First-principles data

* Bi2EuS4 in Pnma: DFT (r2SCAN) vibrational contribution to the free energy at 50 K 25 meV per atom, vibrational contribution to the free energy at 100 K 19 meV per atom, vibrational contribution to the free energy at 200 K -6 meV per atom, vibrational contribution to the free energy at 298 K -42 meV per atom, vibrational contribution to the free energy at 600 K -196 meV per atom, vibrational contribution to the free energy at 1000 K -460 meV per atom
* sodium yttrium oxide (NaYO2) in C2/c: DFT (r2SCAN) vibrational contribution to the free energy at 50 K 53 meV per atom, vibrational contribution to the free energy at 100 K 52 meV per atom, vibrational contribution to the free energy at 200 K 42 meV per atom, vibrational contribution to the free energy at 298 K 23 meV per atom, vibrational contribution to the free energy at 600 K -72 meV per atom, vibrational contribution to the free energy at 1000 K -256 meV per atom
* Co5LiS8 in F-43m: DFT (r2SCAN) vibrational contribution to the free energy at 50 K 50 meV per atom, vibrational contribution to the free energy at 100 K 49 meV per atom, vibrational contribution to the free energy at 200 K 39 meV per atom, vibrational contribution to the free energy at 298 K 20 meV per atom, vibrational contribution to the free energy at 600 K -77 meV per atom, vibrational contribution to the free energy at 1000 K -263 meV per atom
* MnS6Sr5 in C2/m: r2SCAN+rVV10 vibrational contribution to the free energy at 50 K 29 meV per atom, vibrational contribution to the free energy at 100 K 25 meV per atom, vibrational contribution to the free energy at 200 K 5 meV per atom, vibrational contribution to the free energy at 298 K -26 meV per atom, vibrational contribution to the free energy at 600 K -164 meV per atom, vibrational contribution to the free energy at 1000 K -407 meV per atom
* cation-ordered wurtzite N4WZn3: DFT (r2SCAN) vibrational contribution to the free energy at 50 K 68 meV per atom, vibrational contribution to the free energy at 100 K 66 meV per atom, vibrational contribution to the free energy at 200 K 56 meV per atom, vibrational contribution to the free energy at 298 K 39 meV per atom, vibrational contribution to the free energy at 600 K -51 meV per atom, vibrational contribution to the free energy at 1000 K -224 meV per atom
* Ni4TiGeO8 in F-43m: r2SCAN+U vibrational contribution to the free energy at 50 K 70 meV per atom, vibrational contribution to the free energy at 100 K 69 meV per atom, vibrational contribution to the free energy at 200 K 62 meV per atom, vibrational contribution to the free energy at 298 K 49 meV per atom, vibrational contribution to the free energy at 600 K -29 meV per atom, vibrational contribution to the free energy at 1000 K -188 meV per atom
* InGaSb2 in I-42d: r2SCAN+rVV10 vibrational contribution to the free energy at 50 K 23 meV per atom, vibrational contribution to the free energy at 100 K 17 meV per atom, vibrational contribution to the free energy at 200 K -9 meV per atom, vibrational contribution to the free energy at 298 K -46 meV per atom, vibrational contribution to the free energy at 600 K -203 meV per atom, vibrational contribution to the free energy at 1000 K -471 meV per atom
* AgSe2 in Pnnm: DFT (r2SCAN) vibrational contribution to the free energy at 50 K 20 meV per atom, vibrational contribution to the free energy at 100 K 13 meV per atom, vibrational contribution to the free energy at 200 K -16 meV per atom, vibrational contribution to the free energy at 298 K -56 meV per atom, vibrational contribution to the free energy at 600 K -223 meV per atom, vibrational contribution to the free energy at 1000 K -504 meV per atom